[DFT-PBEsol] zinc polonide (F-43m, cubic), gallium incorporated on the zinc sublattice, substitution level 1/16 (remark: doubtful: the k-mesh, or the interpolation on it, may be too coarse): substitution energy = 0.46 eV
[DFT-PBEsol] Ti3RuCoCu intermetallic (P4mm, tetragonal), scandium incorporated on the titanium sublattice (next to 4 Co, 4 Ru and 6 Ti), substitution level 1/12: substitution energy = 0.18 eV
[DFT-PBEsol] Ti4SnC2P (P-6m2, hexagonal), tantalum incorporated on the titanium sublattice (site 2 of 2), substitution level 1/16: substitution energy = 0.42 eV
[HSE06+D3(BJ)] NbWMoS6 (niobium tungsten molybdenum sulfide) (P3m1, trigonal), selenium incorporated on the sulfur sublattice (site 1 of 6), substitution level 1/24 (remark: doubtful: the cell isn't fully relaxed): substitution energy = 0.58 eV
[DFT-HSE06] Nb2Mo3N5 (niobium molybdenum nitride) (P-6m2, hexagonal), carbon incorporated on the nitrogen sublattice (site 3 of 3), substitution level 1/20: substitution energy = -0.46 eV
[r²SCAN+SOC] Mo3Al2C (molybdenum aluminum carbide) (P4132, cubic), tungsten incorporated on the molybdenum sublattice, substitution level 1/12 (remark: doubtful: it includes the strain energy of another functional's geometry): substitution energy = 0.33 eV
[DFT (LDA)] InGa5N2As4 (Pm, monoclinic), selenium incorporated on the arsenic sublattice (site 3 of 4), substitution level 1/8 (remark: doubtful: it includes the strain energy of another functional's geometry): substitution energy = -0.39 eV
[DFT-PBEsol] MgCdHg2Te4 (magnesium cadmium mercury telluride) (P-42m, tetragonal), indium incorporated on the cadmium sublattice, substitution level 1/4: substitution energy = 0.78 eV